Computed values

Crystal	Symmetry	Functional	Absorption of a small sphere in water (400 to 700 nm) [μm²/μm³]	Absorption of a small sphere in water (700 to 1350 nm) [μm²/μm³]
orthorhombic intermetallic BaMg3In3	Pmmn	DFT (r2SCAN)	11	3.5